PET-MAD-S 1.6 (machine-learned potential) gives LiPtSr2 (R3m) (remark: without LO-TO splitting) a highest zone-center phonon frequency of 397 cm⁻¹.

DFT (PBEsol) predicts that Ta2NbB6 (R-3m) has a density of states within about 0.2 eV of the Fermi level of 0.327 states/eV per atom.

SCAN+rVV10 predicts that HfSi5N8 (I-4) has a volume of 10.3 Å³ per atom.

DFT (PBEsol) gives MnMoNb6 (Cmmm) a density of states within about 0.4 eV of the Fermi level of 0.881 states/eV per atom and an energy relative to the I4/mmm order of -1.272 meV/atom.

MACE-MPA-0 (machine-learned potential) gives CuInSnS4 (Imma) a formation energy of -0.45 eV per atom.

HISS predicts that Ni2La3N3P2 (I4/mmm) has a volume of 15.2 Å³ per atom.

TM gives ordered W1.5Mo0.5Si (Fmm2) a theoretical band gap of 0.00 eV.

r2SCAN-L predicts that Ti5Mo4Al (P4/mmm) has a theoretical band gap of 0.00 eV.

LAK gives hcp Pd a density of states within about 0.2 eV of the Fermi level of 2.434 states/eV per atom, a mean Fermi velocity of 2.309 10⁵ m/s and an energy relative to the bcc structure of -0.060 meV/atom.

OFR2 predicts that Ru3HfC (Pm-3m) ((110) plane strained biaxially by +1.6%) has a volume of 13.6 Å³ per atom.

r2SCAN-L gives WMnP2 (P6_3/mmc) (remark: doubtful) a formation energy of -0.49 eV per atom.

DFT (PBEsol) gives TiGa4O8 (C2/m) a volume of 11.2 Å³ per atom.

r2SCAN meta-GGA predicts that Mg3P2O8 (Cmce) (+1% biaxial strain in the (001) plane) has an energy relative to the unstrained cell of 1.190 meV/atom and a mean in-plane stress, positive in tension of 2.329 GPa.

HSE06 hybrid DFT gives Zr2MgCaO6 (Pmn2_1) a theoretical band gap of 5.74 eV.

r2SCAN meta-GGA predicts that BaMoAsO6 (P-31c) has a volume of 14.5 Å³ per atom.

PET-OMAD-S (machine-learned potential) predicts that VCuAl (P4/nmm) has a volume of 13.1 Å³ per atom.

PET-OMat-S (machine-learned potential) predicts that FeNi6Cu (P4/mmm) has a lowest optical phonon at the zone centre (negative if imaginary) of 150.5 cm⁻¹.

r2SCAN meta-GGA gives Sc2LaSi4 (Immm) a volume of 19.6 Å³ per atom.

DFT (PBEsol) predicts that FeIrNi6 (P4/mmm) has an elastic constant C11 of 408.9 GPa, an elastic constant C12 of 117.3 GPa, an elastic constant C13 of 190.2 GPa, an elastic constant C33 of 301.4 GPa, an elastic constant C44 of 140.1 GPa and a Poisson's ratio (Hill average) of 0.313.

DFT (PBEsol) predicts that LiNiO6I (P312) (remark: without LO-TO splitting) has a highest zone-center phonon frequency of 683 cm⁻¹.

r2SCAN meta-GGA gives Sn2ScBa3O9 (P-3m1) a density of states within about 0.4 eV of the Fermi level of 0.614 states/eV per atom.

PET-OMat-S (machine-learned potential) predicts that ordered In0.5Ga0.5Se (P4/mmm) has a volume of 23.9 Å³ per atom.

r2SCAN-L predicts that GaAlZn2Y (P222_1) (remark: doubtful: it includes the strain energy of another functional's geometry) has a formation energy of -0.43 eV per atom.

HSE06 hybrid DFT predicts that NbNaO3 (P4mm) has a density of 4.411 g/cm³, a mean distance to the nearest neighbour of 2.020 Å, a lattice constant a of 3.900 Å, a lattice constant c of 4.055 Å and a mean distance from the Na site to its 12 nearest neighbours of 2.813 Å. When NbNaO3 (perovskite type) is measured, the density is 4.556 g/cm³ (X-ray cell volume).